DFT results

Calculations on rhodium at the germanium position in rutile germanium dioxide (charge +1, spin 1, about D2h symmetry, nucleus: O with 2 Ge at 1.89 to 1.95 Å and 1 Rh at 1.91 Å, 1.91 Å from the atom with the most spin, mean of 4 alike) with PBEsol on HSE06 geometries yield an isotropic ¹⁷O hyperfine constant A_iso of -4.01 MHz, an electron–nuclear dipolar coupling constant T for ¹⁷O (A∥ = A_iso + 2T) of -13.4 MHz, a ¹⁷O NQCC of 5.24 MHz and a site spin magnetisation (Voronoi-cell integration) of 0.163 electrons.
Calculations on the etch step (*Ge)3GeF + HCl(g) → (*Ge)2GeClF + *GeH (HCl breaking the Ge-Ge back bond) on mono-F-terminated Ge(111), one F per top-layer Ge (cell area 1.25 nm²) with HSE06-D3(BJ)//r2SCAN+rVV10 (remark: not checked against measurements) yield an adsorption energy of the unreacted molecule (negative = exothermic) of -0.13 eV and an energy change from the separated reactants to the product of 0.34 eV.
Calculations on Al(acac)(CH3)2 → Al(CH3)2 + acac, all adsorbed on Mo(111) (acac: acetylacetonate) with RPBE//rev-vdW-DF2 (remark: this method puts whole depositions too far uphill) yield a reaction energy with each species adsorbed separately of -0.09 eV.
With LAK on r2SCAN geometries, we obtain for a Zn atom (bonded to 4 O; to 3 O without the defect; 3.29 Å from the defect) at an O vacancy (charge +2; the missing O was bonded to 3 Zn; nearest metals Zn at 2.1 Å, Zn at 2.7 Å, Zn at 2.7 Å, Ga at 3.2 Å and Zn at 3.3 Å) in non-crystalline Ga-Zn oxide of metal composition Ga:Zn = 1:2 (remark: such values missed their lab check; a learned potential made the glass; includes a lasting rearrangement of the glass) a ⁶⁷Zn quadrupolar coupling constant C_Q of 30.3 MHz.